We ran Boltzmann equation in PET-MAD, on a structure that the potential relaxed and DFT didn't on Cl2NbS2 (C2/m, No. 12) (temperature: 300) and found that its proportion of lattice thermal conductivity due to interband phonon tunnelling at room temperature (Boltzmann transport, machine-learned interatomic potential) is 2 %, its fractional four-phonon scattering rate Γ_4/Γ_tot of heat-carrying phonons at room temperature from the Boltzmann transport equation (BTE) using an ML interatomic potential is 8 % and its MFP below which phonons contribute 50% of κ_lat at room temperature (ML potential, BTE) is 43.6 nm.
When CuLuSSe (P21/m, No. 11) is calculated with r²SCAN+D4, the closest approach in energy of the top valence band to the next lower band around the VBM is 0.01 eV, the lowest hole effective mass in any crystal direction is 0.53 m₀, the highest hole effective mass in any crystal direction is 1.65 m₀, the splitting between the top two valence bands at the VBM is 0.06 eV and the limited conduction-band density-of-states mass is 1.33 m₀.
When PbS2Sn (Pmc21, No. 26) is calculated with DFT-HSE06, the theoretical smallest direct gap is 1.39 eV.
We ran r²SCAN+rVV10 on LiS2Sc (P-3m1, No. 164) and found that its wavenumber of the lowest optical phonon at the Γ point is 159 cm-1 and its highest optical phonon frequency for q → 0 including the nonanalytic term is 443 cm-1.